Crystal	Symmetry	measured	Functional	Result
triclinic ICl₃	No. 2	density = 3117 kg/m³, or 3.117 g/cm³ (288 K)	r2SCAN+rVV10	D_calc 3.27 g/cm3; E_hull (compound itself excluded from the hull) -79 meV atom⁻¹; cohesive energy 1.70 eV atom⁻¹
tetragonal Cu₅AuS₄	No. 81	-	r2SCAN meta-GGA	volume 16.1 A^3/atom
LiCu3Ti5O6	I4mm	-	r2SCAN meta-GGA	D_calc 5.92 g/cm3; E_hull (compound itself excluded from the hull) 174 meV atom⁻¹; cohesive energy 5.67 eV atom⁻¹; DOS(E_F) 0.46 per eV per atom
rhombohedral Sr₂CuSbI₂	No. 160	-	an independent-particle absorption spectrum (r2SCAN+rVV10, shifted to HSE06's gap)	birefringence value (Δn) at λ = 589 nm 0.820; real part of the complex refractive index at 589 nm 2.99; calculated offset of the absorption edge above E_g 0.87 eV
rhombohedral Pb₂ZnTeO₆	No. 148	-	r2SCAN meta-GGA	D_calc 9.07 g/cm3; E_hull (compound itself excluded from the hull) 33 meV atom⁻¹; cohesive energy 3.94 eV atom⁻¹
rhombohedral TlAsO₃	No. 148	-	DD-RSH-CAM with spin-orbit coupling	offset of the lowest direct gap above the band gap calculated with DD-RSH-CAM 0.09 eV
Cs2NaAlSb2	Ibam	-	r2SCAN meta-GGA	enthalpy of formation -0.64 eV atom⁻¹
rhombohedral TiNbC₂	No. 166	-	DFT (PBEsol)	electron-phonon-coupling-weighted log-average phonon energy 39.3 meV; London penetration depth λ_L in the clean limit 42 nm; ξ_0 (clean limit) 198 nm; superconducting gap anisotropy on the Fermi surface 34 %; λ_ep⟨(ħω)²⟩ 1286 meV²
tetragonal SrNi₄Ge₄	No. 87	-	r2SCAN meta-GGA	enthalpy of formation -0.33 eV atom⁻¹
orthorhombic Pd₂Hg	No. 62	-	DFT (PBEsol)	300 K nanowire resistivity for a square cross section 8 nm on a side 9.7 μΩ cm
orthorhombic Ca₂ZnP₂	No. 36	-	DFT (PBEsol)	enthalpy of formation -1.02 eV atom⁻¹
tetragonal K₂NiFeO₄	No. 82	-	r2SCAN+U	min ω_opt(Γ) over both magnetic orders 81 cm⁻¹; spin-phonon shift at the Brillouin zone centre 62 cm⁻¹